{"compound": "rhombohedral In5GaNP4As", "space_group": "R3, rhombohedral", "method": "PBEsol", "C44 [GPa]": 28.09, "highest zone-center phonon frequency of the computed cell [cm-1]": 473.5, "ΔE_mix vs. R3 In6NP4As and R3 Ga6NP4As [meV/atom]": -13.52, "VRH Poisson's ratio": 0.299, "Vickers hardness HV from an empirical formula [GPa]": 5.161, "vL (polycrystal) [km s⁻¹]": 4.798}
{"compound": "rhombohedral calcium nickel silicide CaNiSi2", "space_group": "R-3m, rhombohedral", "method": "MACE-MPA-0 (machine-learned potential)", "C44 [GPa]": 50.36, "VRH Poisson's ratio": 0.258, "vL (polycrystal) [km s⁻¹]": 6.841, "transverse elastic wave velocity in the polycrystal [km s⁻¹]": 3.908, "elastic-constant Debye temperature TD [K]": 499.7}
{"compound": "BaMgAsCl", "space_group": "P4/nmm", "method": "PET-MAD-S 1.6 (machine-learned potential)", "C44 [GPa]": 16.78, "VRH Poisson's ratio": 0.260, "vL (polycrystal) [km s⁻¹]": 3.963, "transverse elastic wave velocity in the polycrystal [km s⁻¹]": 2.256, "elastic-constant Debye temperature TD [K]": 246.4}
{"compound": "Zn5STe4", "space_group": "I-4", "method": "Stillinger-Weber (force field)", "C44 [GPa]": 30.31, "VRH Poisson's ratio": 0.330, "vL (polycrystal) [km s⁻¹]": 4.397, "transverse elastic wave velocity in the polycrystal [km s⁻¹]": 2.213, "elastic-constant Debye temperature TD [K]": 247.8}
{"compound": "tetragonal ruthenium palladium nickel germanide RuPdNi2Ge2", "space_group": "P4mm, tetragonal", "method": "MACE-MPA-0 (machine-learned potential)", "C44 [GPa]": 49.29, "VRH Poisson's ratio": 0.375}
{"compound": "tetragonal Ba2AsCl", "space_group": "P4/mmm, tetragonal", "method": "PET-MAD-S 1.6 (machine-learned potential)", "C44 [GPa]": 15.15, "VRH Poisson's ratio": 0.231, "vL (polycrystal) [km s⁻¹]": 3.755, "transverse elastic wave velocity in the polycrystal [km s⁻¹]": 2.221, "elastic-constant Debye temperature TD [K]": 221.9}
{"compound": "tetragonal calcium rhodium silicide CaRhSi", "space_group": "P4/nmm, tetragonal", "method": "MACE-MPA-0 (machine-learned potential)", "C44 [GPa]": 38.50, "VRH Poisson's ratio": 0.272, "vL (polycrystal) [km s⁻¹]": 5.258, "transverse elastic wave velocity in the polycrystal [km s⁻¹]": 2.943, "elastic-constant Debye temperature TD [K]": 359.7}
{"compound": "Mg2CuInS4", "space_group": "I-42m", "method": "PET-OMat-S (machine-learned potential)", "C44 [GPa]": 31.72, "VRH Poisson's ratio": 0.333, "vL (polycrystal) [km s⁻¹]": 5.210, "transverse elastic wave velocity in the polycrystal [km s⁻¹]": 2.606, "elastic-constant Debye temperature TD [K]": 308.8}
{"compound": "tetragonal Ga7P2As2Sb3", "space_group": "I-4m2, tetragonal", "method": "PBEsol", "C44 [GPa]": 46.93, "VRH Poisson's ratio": 0.251, "Vickers hardness HV from an empirical formula [GPa]": 5.715, "vL (polycrystal) [km s⁻¹]": 4.677, "transverse elastic wave velocity in the polycrystal [km s⁻¹]": 2.696, "elastic-constant Debye temperature TD [K]": 307.9}
{"compound": "trigonal Hf4Al2CF", "space_group": "P-3m1, trigonal", "method": "PET-MAD-S 1.6 (machine-learned potential)", "C44 [GPa]": 72.75, "VRH Poisson's ratio": 0.253, "vL (polycrystal) [km s⁻¹]": 4.525, "transverse elastic wave velocity in the polycrystal [km s⁻¹]": 2.601, "elastic-constant Debye temperature TD [K]": 337.2}
{"compound": "rhombohedral intermetallic BaCuZnAl", "space_group": "R3m, rhombohedral", "method": "SevenNet-0 (machine-learned potential)", "C44 [GPa]": 12.16, "VRH Poisson's ratio": 0.328, "vL (polycrystal) [km s⁻¹]": 3.565, "transverse elastic wave velocity in the polycrystal [km s⁻¹]": 1.802, "elastic-constant Debye temperature TD [K]": 207.4}
{"compound": "Sc6AlN7", "space_group": "I4/mmm", "method": "PBEsol", "C44 [GPa]": 175.3, "VRH Poisson's ratio": 0.192, "vL (polycrystal) [km s⁻¹]": 10.04, "transverse elastic wave velocity in the polycrystal [km s⁻¹]": 6.199, "elastic-constant Debye temperature TD [K]": 920.8}
{"compound": "rhombohedral Hg3S2Te", "space_group": "R3m, rhombohedral", "method": "PET-OMAD-S (machine-learned potential)", "C44 [GPa]": 9.71, "VRH Poisson's ratio": 0.389, "vL (polycrystal) [km s⁻¹]": 2.890, "transverse elastic wave velocity in the polycrystal [km s⁻¹]": 1.232, "elastic-constant Debye temperature TD [K]": 136.2}
{"compound": "B4P2AsSb", "space_group": "P3m1", "method": "GFN1-xTB (tight binding)", "C44 [GPa]": 91.51, "VRH Poisson's ratio": 0.192, "Vickers hardness HV from an empirical formula [GPa]": 17.72, "vL (polycrystal) [km s⁻¹]": 8.096, "transverse elastic wave velocity in the polycrystal [km s⁻¹]": 4.998, "elastic-constant Debye temperature TD [K]": 692.1}
{"compound": "tetragonal nickel gallium aluminum silicide Ni6Ga4AlSi", "space_group": "I4/mmm, tetragonal", "method": "MACE-MPA-0 (machine-learned potential)", "C44 [GPa]": 75.08, "VRH Poisson's ratio": 0.392, "vL (polycrystal) [km s⁻¹]": 5.134, "transverse elastic wave velocity in the polycrystal [km s⁻¹]": 2.166, "elastic-constant Debye temperature TD [K]": 317.6}
{"compound": "PtAgCu", "space_group": "P3m1", "method": "SevenNet-l3i5 (machine-learned potential)", "C44 [GPa]": 29.49, "VRH Poisson's ratio": 0.378, "vL (polycrystal) [km s⁻¹]": 4.187, "transverse elastic wave velocity in the polycrystal [km s⁻¹]": 1.854, "elastic-constant Debye temperature TD [K]": 251.2}
{"compound": "LaYAg2", "space_group": "Fm-3m", "method": "PBEsol", "C44 [GPa]": 25.25, "Drude plasma energy ħω_p averaged over directions [eV]": 4.546, "⟨ρλ⟩ (orientational average) [10⁻¹⁶ Ω m²]": 11.87, "VRH Poisson's ratio": 0.359, "vL (polycrystal) [km s⁻¹]": 3.531, "transverse elastic wave velocity in the polycrystal [km s⁻¹]": 1.656}
{"compound": "tetragonal titanium vanadium boride Ti2VB2", "space_group": "P4/mbm, tetragonal", "method": "PET-MAD-S 1.6 (machine-learned potential)", "C44 [GPa]": 134.1, "VRH Poisson's ratio": 0.233, "vL (polycrystal) [km s⁻¹]": 8.064, "transverse elastic wave velocity in the polycrystal [km s⁻¹]": 4.756, "elastic-constant Debye temperature TD [K]": 701.1}
{"compound": "MgSrPdAg", "space_group": "R3m", "method": "SevenNet-0 (machine-learned potential)", "C44 [GPa]": 14.17, "VRH Poisson's ratio": 0.314, "vL (polycrystal) [km s⁻¹]": 3.545, "transverse elastic wave velocity in the polycrystal [km s⁻¹]": 1.847, "elastic-constant Debye temperature TD [K]": 210.0}
{"compound": "trigonal In4Al2PAs5", "space_group": "P3m1, trigonal", "method": "PET-OMAD-S (machine-learned potential)", "C44 [GPa]": 23.95, "VRH Poisson's ratio": 0.298, "Vickers hardness HV from an empirical formula [GPa]": 4.214, "vL (polycrystal) [km s⁻¹]": 4.449, "transverse elastic wave velocity in the polycrystal [km s⁻¹]": 2.385, "elastic-constant Debye temperature TD [K]": 268.0}
{"compound": "tetragonal intermetallic Zr4Ta4CuAu3", "space_group": "I4mm, tetragonal", "method": "EAM (force field)", "remark": "doubtful: it relaxed to a cell whose proportions differ from the given one's by over 8%", "C44 [GPa]": 56.81, "VRH Poisson's ratio": 0.369, "vL (polycrystal) [km s⁻¹]": 3.962, "transverse elastic wave velocity in the polycrystal [km s⁻¹]": 1.807, "elastic-constant Debye temperature TD [K]": 226.0}
{"compound": "hexagonal intermetallic SrPt3Ga2", "space_group": "P6/mmm, hexagonal", "method": "PET-MAD-S 1.6 (machine-learned potential)", "C44 [GPa]": 62.56, "VRH Poisson's ratio": 0.274, "vL (polycrystal) [km s⁻¹]": 4.258, "transverse elastic wave velocity in the polycrystal [km s⁻¹]": 2.377, "elastic-constant Debye temperature TD [K]": 298.4}
{"compound": "trigonal Tl2Ga2STe3", "space_group": "P3m1, trigonal", "method": "r²SCAN+D3(BJ)", "C44 [GPa]": 8.00, "VRH Poisson's ratio": 0.261}
{"compound": "cubic cobalt gallium germanide CoGaGe", "space_group": "F-43m, cubic", "method": "PBEsol", "C44 [GPa]": 50.02, "VRH Poisson's ratio": 0.355, "vL (polycrystal) [km s⁻¹]": 5.082, "transverse elastic wave velocity in the polycrystal [km s⁻¹]": 2.411, "elastic-constant Debye temperature TD [K]": 331.9}